Crystal & Symmetry & System & Theory & Remark & Result & lab value \\
\hline
CdZnIn₄O₈ & F-43m, no. 216 & - & MACE-MPA-0 (machine-learned potential) & - & G_Hill 49.42 GPa; E_Hill 131.6 GPa; c11 178.0 GPa; c12 106.7 GPa; c44 61.46 GPa; νH 0.332 & - \\
wurtzite ZnS & P6₃mc, no. 186 & -0.5% biaxial strain parallel to (0001) & HSE06@PBE & - & calculated direct band gap 3.227 eV & unstrained ZnS (2H, P63mc): band gap = 3.91 eV (2 K, gap at Gamma) \\
SnGeSi₆ & Amm2, no. 38 & - & r2SCAN meta-GGA & - & a 3.959 Å; b lattice parameter 7.932 Å; lattice constant c 11.23 Å; density ρ 3.388 g/cm^3; average distance from each atom to its closest neighbor 2.394 Å; shortest Sn–neighbor distance in the first coordination shell 2.516 Å & - \\
Cs2ZrCl3I3 & R3m & - & rSCAN & - & calculated band gap Eg 2.37 eV & - \\
CsCl-type CsBr & - & - & DFT (PBEsol) & - & energy relative to the rock-salt phase 5.64 meV/atom & - \\
TiN & - & -1% uniaxial deformation along [001] & MEAM (force field) & without LO-TO splitting & maximum zone-center phonon frequency (no LO-TO splitting) 508 1/cm & - \\
Ge₂ZrSnO₆ & Amm2, no. 38 & - & SevenNet-l3i5 (machine-learned potential) & - & wavenumber of the lowest-lying optical phonon at the Brillouin zone centre (negative if imaginary) -199.3 1/cm & - \\
MgAl & R-3m & -2% uniaxial strain along [1-100] & DFT (PBE) & - & volume per atom 19.5 Å³/atom & - \\
MgZnO₂ & R3m, no. 160 & -0.8% biaxial strain parallel to (0001) & PBE+D3 & - & volume per atom 12.2 Å³/atom & - \\
LiAuTa2O6 & R3 & - & r2SCAN meta-GGA & doubtful & hole eff. mass (directional harmonic avg.) 1.496 m0 & - \\
YAlB₂N₄ & R3m, no. 160 & - & vdW-DF-C09 & - & calculated band gap Eg 1.54 eV & - \\
SrSbP & P4/nmm & +0.8% biaxial strain in the (001) plane & PET-MAD-S 1.6 (machine-learned potential) & - & volume per atom 29.3 Å³/atom & - \\
Ba2NbTiO6 & P4/mmm & - & DFT (PBEsol) & - & volume per atom 13.1 Å³/atom & - \\
MoSiC2 & Ima2 & - & DFT-LDA & doubtful: it includes the strain energy of another functional's geometry & energy relative to the ordered R3m structure 62.30 meV/atom & - \\
ZrHfC₂ & Pmmn, no. 59 & - & DFT (PBEsol) & - & volume per atom 12.5 Å³/atom & - \\
Sc₃AlN₄ & P4/mmm, no. 123 & +2.4% uniaxial deformation along [110] & PET-OMAD-S+D3(BJ) (machine-learned potential) & - & wavenumber of the lowest-lying optical phonon at the Brillouin zone centre (negative if imaginary) -96.93 1/cm & - \\